Computed values

| Compound | Case | Method | Remark | Arrhenius activation energy in the forward direction at 250 °C [eV] | Forward Arrhenius parameter lg(A/s⁻¹) at 250 °C | log10(k<sub>f</sub>/s⁻¹) at 250 °C | log10 of the rate constant of the reverse reaction in s⁻¹ at 250 °C |
|---|---|---|---|---|---|---|---|
| non-crystalline SiO<sub>2</sub> with 4.1 surface OH groups per square nanometer | reaction C5H15N2Si* + H* → CH4 + C4H12N2Si* at a full inhibitor layer of tris(dimethylamino)(methyl)silane (bound by SiMe(NMe2)3 + H* → SiC5H15N2* + C2H7N; 1.4 per nm²), surface cell area 1.45 nm² | transition-state theory on r2SCAN+rVV10 | this method missed its lab check on layers' densities and losses; one patch of a glass that a learned potential made; the saddle may be that of another motion; the slab has a lower form | 2.76 | 14.1 | -12.5 | -17.9 |